First-principles data

r2SCAN+rVV10 run on C11H18Cl2N4OPdS [P-1] finished: average Bader volume per N atom = 11.1 Å^3, average Bader volume per H atom = 6.0 Å^3, average Bader volume per Pd atom = 21.3 Å^3, average Bader volume per C atom = 10.0 Å^3, average Bader volume per O atom = 17.3 Å^3, average Bader volume per S atom = 17.1 Å^3
r2SCAN+rVV10 run on PuHgCs2Cl6 [No. 59] finished: average Bader volume per Cs atom = 39.3 Å^3, average Bader volume per Hg atom = 41.4 Å^3, average Bader volume per Pu atom = 17.8 Å^3, average Bader volume per Cl atom = 33.2 Å^3
r²SCAN run on Nb2Ni2Au [P4/mbm] finished: average Bader volume per Nb atom = 13.4 Å^3, average Bader volume per Ni atom = 13.3 Å^3, average Bader volume per Au atom = 20.4 Å^3
r²SCAN run on ZrLi2GeS4 [No. 10] finished: average Bader volume per Li atom = 3.8 Å^3, average Bader volume per Zr atom = 12.6 Å^3, average Bader volume per Ge atom = 15.2 Å^3, average Bader volume per S atom = 28.1 Å^3
r²SCAN run on Ni2NpGe2 [No. 139] finished: average Bader volume per Np atom = 20.5 Å^3, average Bader volume per Ni atom = 13.2 Å^3, average Bader volume per Ge atom = 16.9 Å^3
r2SCAN+rVV10 run on NpK4S5 [No. 87] finished: average Bader volume per K atom = 21.1 Å^3, average Bader volume per Np atom = 18.5 Å^3, average Bader volume per S atom = 35.0 Å^3
r2SCAN+U run on WCoSmNaO6 [No. 4] finished: average Bader volume per Na atom = 8.1 Å^3, average Bader volume per Sm atom = 14.4 Å^3, average Bader volume per Co atom = 9.1 Å^3, average Bader volume per W atom = 8.6 Å^3, average Bader volume per O atom = 12.9 Å^3
r²SCAN run on Ca2MgMnSe4 [P2/m] finished: average Bader volume per Ca atom = 13.5 Å^3, average Bader volume per Mg atom = 6.3 Å^3, average Bader volume per Mn atom = 13.0 Å^3, average Bader volume per Se atom = 34.6 Å^3
r²SCAN run on Pd9Ti5P7 [No. 38] finished: average Bader volume per Ti atom = 9.9 Å^3, average Bader volume per Pd atom = 15.9 Å^3, average Bader volume per P atom = 16.0 Å^3
r²SCAN run on Ra3Pb(SO4)4 [Pm] finished: average Bader volume per Ra atom = 26.6 Å^3, average Bader volume per Pb atom = 21.6 Å^3, average Bader volume per S atom = 3.5 Å^3, average Bader volume per O atom = 15.2 Å^3
r²SCAN run on Cr8VTa3 [No. 156] finished: average Bader volume per Ta atom = 15.3 Å^3, average Bader volume per V atom = 11.2 Å^3, average Bader volume per Cr atom = 12.9 Å^3
r2SCAN+rVV10 run on Nb2Po4OCl10 [P-1] finished: average Bader volume per Nb atom = 10.5 Å^3, average Bader volume per Po atom = 37.0 Å^3, average Bader volume per O atom = 13.9 Å^3, average Bader volume per Cl atom = 29.3 Å^3